DFT results

* orthorhombic Se (selenium) [Pmc2_1], pressure: 4.5 GPa: PBE electronic DOS in a window of about ±0.2 eV centered on the Fermi energy 0.450 states/eV per atom, ⟨v_F⟩ 12.02 10⁵ m/s, H − H(C2/m) 3.55 meV atom⁻¹
* tetragonal SrCuNiAs2 [I-4m2]: PBEsol unit-cell edge length a 4.127 Å, c 10.31 Å, ρ 6.800 g/cm3, average nearest-neighbor distance 2.562 Å, shortest bond length from As to its first coordination sphere 2.398 Å, first-shell As bond distance (max.) 2.398 Å
* PbSiS4 [I-4]: PBEsol hole effective mass (harmonic mean over directions) 0.615 mₑ
* trigonal Al3AsSb2 [P3m1], [0001]–[1-100] shear strain: +1.5%: PET-MAD-S 1.6+D3(BJ) (machine-learned potential) (remark: without LO-TO splitting) highest Γ-point phonon frequency 361 1/cm